Computed values

compound & space group & case & functional & surface energy [J/m2] \\
\hline
Al$_3$In$_2$Sb$_5$ & No. 119 & (100) face, 8.9 Å thick film & GGA-PBEsol & 0.54 \\